Calculated properties

Crystal & Symmetry & Case & Functional & Remark & Result \\
\hline
clean W(110) & - & tetrakis(tert-butoxo)hafnium adsorbed on a full inhibitor layer of ethanol (bound by EtOH → C2H5O* + ½ H2; 6.7 per nm²), A = 1.48 nm² per cell & r2SCAN+rVV10 & not checked against measurements & ΔE$_{ads}$ for the molecularly adsorbed state (negative = stable) -0.79 eV \\
wurtzite ZnO & P63mc & C on O's site, charge +1, spin 3/2, about C3v symmetry, nucleus: O with 4 Zn at 1.94 to 1.99 Å, 3.22 Å from the atom with the most spin, mean of 3 alike & HSE & this charge is never the stable one & spin-up minus spin-down p occupation in the atom's PAW sphere 0.039 electrons \\
F_O in low-density a-InGaZnO$_{4}$ (5.53 g/cm³) & - & O site originally coordinated by Ga (1.90 Å) and three In (2.25, 2.25 and 2.32 Å) & DD-PBE0 & a learned potential made the glass; not checked against measurements; one site in one model; includes a lasting rearrangement of the glass; a lower form of another sort isn't counted & transition level ε(-1/+1) measured down from the CBM -0.47 eV \\
gas-phase dissociative electron attachment e⁻ + SnMe(OMe)3 → SnMe(OMe)2⁻ + OCH3 & - & - & B2GP-PLYP-D3(BJ)//ωB97X-D3(BJ) & not checked against measurements & E$_{th}$ (thermochemical, 0 K) 0.89 eV \\
anatase TiO2 & I41/amd & Nb on Ti's site, in the growth that favours it most, with chemical potentials relative to the elements of -1.16 eV for Nb and -2.78 eV for Ti & r2SCAN with HSE06 band edges & not checked against measurements & energy of formation for net charge +1 with the electron chemical potential at the VBM -3.65 eV; defect formation energy with E$_{F}$ halfway between the VBM and CBM -1.83 eV \\
180° polarization domain wall on the (100) plane of orthorhombic HfO$_{2}$ (space group No. 29, Pca2_1) & - & tetragonal pattern, in-register polar layers, -2% biaxial strain perpendicular to the polar axis & LDA on r2SCAN+rVV10 geometries & not checked against measurements & domain wall energy 300.7 mJ/m²; areal energy barrier for the whole domain wall to move by one step, oxygen not leaving its cation tetrahedron 88.6 mJ/m² \\
Si$_{0.5}$Ge$_{0.5}$(100)-(2×1), with one F on each dimer atom & - & etch step F2(g) → F (on a further Ge) + F (on its neighbour Ge and a further Ge), with the surface's Ge-Ge parted (the first reaction of F2 near the Si-Ge back bond of (*Ge)2SiF2; once the site has reacted with 1 F2), at a site where one Ge atom starts bonded to Si at 2.37, Ge at 2.43, Ge at 2.44, Ge at 2.44 Å, 1.22 nm² cell & r2SCAN+rVV10 & not checked against measurements; one random arrangement of the alloy & energy of adsorption before the reaction step (negative if bound) -0.23 eV; ΔE$_{rxn}$ (separated reactants → product) -4.68 eV \\
Ni–Ge pair (neutral atoms, isolated) & - & spin treatment: unrestricted, state: lowest found & scalar-relativistic LDA & unlike r2SCAN's & net number of unpaired spins at a separation of 0.4 Å 0.00; net number of unpaired spins at a separation of 0.8 Å 0.00; net number of unpaired spins at a separation of 1.3 Å 0.00 \\